compound & space group & theory & result \\
\hline
C$_5$H$_5$O$_2$N$_3$ & #11 & r2SCAN+rVV10 & conduction-band density-of-states effective mass 2.4 m_e; effective density of states in the conduction band at 300 K 9.2e+19 per cm³; splitting between the lowest and second-lowest conduction bands 0.03 eV; hole effective mass m$_h$* 3.5 m_e; hole DOS effective mass 3.7 m_e; effective valence band density of states (300 K) 1.8e+20 per cm³ \\
K4MgNp3O12 & Im-3m & DFT-r2SCAN & conduction-band density-of-states effective mass 5.0 m_e; effective density of states in the conduction band at 300 K 2.8e+20 per cm³; ΔE to next CB (same spin) 0.00 eV; ΔE to next VB (same spin) 0.00 eV \\
C$_8$H$_6$ClN$_3$O & #2 & r2SCAN+rVV10 & conduction-band density-of-states effective mass 4.9 m_e; effective density of states in the conduction band at 300 K 2.8e+20 per cm³; splitting between the lowest and second-lowest conduction bands 0.09 eV; hole effective mass m$_h$* 6.4 m_e; hole DOS effective mass 7.7 m_e; effective valence band density of states (300 K) 5.4e+20 per cm³ \\
Cs$_3$SmEr$_2$Se$_6$ & #12 & r2SCAN+rVV10 & conduction-band density-of-states effective mass 1.2 m_e; effective density of states in the conduction band at 300 K 3.1e+19 per cm³; splitting between the lowest and second-lowest conduction bands 0.51 eV; hole effective mass m$_h$* 0.77 m_e; hole DOS effective mass 1.5 m_e; effective valence band density of states (300 K) 4.5e+19 per cm³ \\